DFT results

crystal; symmetry; functional; result
CdSc₂O₄; Fd-3m; MACE-MPA-0+D3(BJ) (machine-learned potential); "Voigt–Reuss–Hill shear modulus 50.91 GPa; Young's modulus (Voigt–Reuss–Hill average) 136.6 GPa; elastic modulus C11 182.1 GPa; elastic modulus C12 125.0 GPa; elastic modulus C44 74.92 GPa; ν_VRH 0.342"
MgZn2Se3; P3m1; r²SCAN+D3(BJ); electron effective mass m* 0.15 m0